Calculated properties

| Formula | Case | Functional | Remark | Zn 1s binding energy shift in the initial-state approximation, relative to the Zn mean in the pristine film [eV] | Initial-state Zn 1s core-level binding energy shift relative to the same atom in the defect-free structure [eV] |
|---|---|---|---|---|---|
| amorphous InGaZnO4 of low density (5.24 g/cm³) | Zn atom (with a share of the trapped electrons; neighbours O at 2.03, 2.13 and 2.15 Å; nearest metal Ga at 2.51 Å; 1.64 Å from the defect) at an O vacancy holding one H (charge -1; as H on metal; the missing O was bonded to 1 Ga and 2 Zn; nearest metals Zn at 1.6 Å, Ga at 1.7 Å, Zn at 2.1 Å, Zn at 2.8 Å and Zn at 3.7 Å) | DFT-r2SCAN | not checked against measurements; a learned potential made the glass; it may ionize in a larger cell; metals trap two of the electrons, and in HSE06 such forms are almost never as stable as charge +1; without the cell's charged background, about 0.2 eV higher per unit of positive charge; with the core hole its sign may differ | 0.52 | 0.42 |